Calculated properties

ZnInAlTe2Se2 (#1) was studied in r2SCAN+rVV10, where its C45 equals -0.1 GPa, its C46 equals 0.6 GPa and its C56 equals 0.7 GPa.
Within r2SCAN meta-GGA, LaAu3Al (#194) is found to have a Vzz(La) of -4.54 ×10²¹ V/m², a lanthanum electric field gradient (EFG) asymmetry parameter of 0.00, a La NQCC (absolute value) of 22.6 MHz, a highest-frequency La NQR line of 4.85 MHz, a Vzz(Al) of 0.35 ×10²¹ V/m² and an aluminum electric field gradient (EFG) asymmetry parameter of 0.00.
LaZn4Ga3 (#123) was studied in r2SCAN meta-GGA, where its wavelength of the dip in R(λ) equals 740 nm and its R_min at the reflectivity dip equals 46 %.
Within r2SCAN meta-GGA, LaHfF7 (P21) is found to have a formation energy of -4.24 eV per atom.
Tb5Ge3B (#193) was studied in r2SCAN meta-GGA, where its mean imaginary part of the interband dielectric function from 800 to 2500 nm equals 24.
EuMnH5 (Pnma) was studied in r2SCAN meta-GGA, where its ωp equals 0.65 eV, its vF,rms equals 1.40 ×10⁵ m/s, its electrical resistivity times electron MFP equals 247 ×10⁻¹⁶ Ω m², its minimum plasma frequency equals 0.56 eV, its maximum plasma frequency equals 0.76 eV and its ρ0λ along the best axis equals 204 ×10⁻¹⁶ Ω m².
Nb3IrPt2 (#123) was studied in r2SCAN meta-GGA, where its interband ε2 at 0.5 eV equals 54, its interband ε2 at 0.75 eV equals 40, its interband ε2 at 1 eV equals 32, its interband ε2 at 1.25 eV equals 32, its interband ε2 at 1.5 eV equals 34 and its interband ε2 at 2 eV equals 31.
Within r2SCAN meta-GGA, SrPd2Sn3 (#12) is found to have a strontium 4d density of states at the Fermi energy per eV per strontium atom of 0.30, a palladium 4d density of states at the Fermi energy per eV per palladium atom of 0.18, a tin 5s density of states at the Fermi energy per eV per tin atom of 0.068 and a tin 5p density of states at the Fermi energy per eV per tin atom of 0.32.
Within r2SCAN meta-GGA, Cu5Zn2Al2 (C2/m) is found to have a ⟨V_Bader⟩(Cu) of 14.0 Å^3, a ⟨V_Bader⟩(Zn) of 13.2 Å^3 and a ⟨V_Bader⟩(Al) of 8.0 Å^3.
Y5Fe2 (#15) was studied in r2SCAN meta-GGA, where its computed band gap equals 0.00 eV.
Within r2SCAN meta-GGA, SrLaZnGa (#216) is found to have a formation energy of -0.40 eV per atom.
NaAsSe3 (#4) was studied in r2SCAN+rVV10, where its V/N equals 26.9 Å³/atom.